At the HSE06 level, Pt substituting for Zr in reidite (ZrSiO4) [I41/a] (1 in 4) shows a lattice parameter a of 4.697 angstrom, a lattice parameter c of 10.72 angstrom, a doped-site bond distance d_avg, averaged over the 8 nearest neighbours of 2.255 angstrom and a volume change per atom of 0.757 %.
At the r2SCAN level, the PtAg2Cu3(11-20) surface [R3m, no. 160] (8.1-Å-thick slab) shows an average DOS within approximately ±0.2 eV of the Fermi level of 0.411 states/eV per atom.